Calculated properties

compound; symmetry; system; functional; remark; result
Ru at the Σ9 (114)[1-10] symmetric tilt grain boundary in bcc W; -; substituting for W 1.3 Å from the boundary plane, one solute atom per 0.85 nm²; r2SCAN meta-GGA; this method missed its lab check; solute segregation energy, referenced to a substitutional site in bulk W (negative values favour segregation) -1.13 eV
ordered In₀.₂₅Al₀.₇₅P; P4̄3m; Co interstitial, ordered alloy; G0W0 from r2SCAN + r2SCAN relaxation energies; "a lower state may be missing; less sure for a partly filled d or f shell; the host's gap may be too narrow; not converged with the cell's size; not checked against measurements"; charge-state transition level (0/-1) referenced to the VBM 2.27 eV